First-principles data

| Formula | Space group | Theory | Result |
|---|---|---|---|
| ordered K0.5Na0.5SnBr3 | R3, #146 | r2SCAN+rVV10 | cell volume per atom 34.7 Å³/atom |
| Cu4RbPoS2 | P4/mmm, #123 | DFT-PBEsol | electrical resistivity due to phonon scattering at 300 K along the least resistive direction 29.98 micro-ohm cm; ρ_max/ρ_min over crystal directions 14.14; electron-phonon resistivity at 77 K in the Ziman approximation 9.44 micro-ohm cm; phonon-limited TCR at 300 K 0.34 % per K; electron mean free time in the Drude model at 300 K 12.7 fs; plasma frequency (PBEsol) 2.98 eV |
| MoVP2 | P-6m2, #187 | DFT (r2SCAN) | electron-phonon resistivity at 300 K 17.9 micro-ohm cm |
| Mg2LaLi | P4/mmm, #123 | DFT-PBEsol | cell volume per atom 24.8 Å³/atom |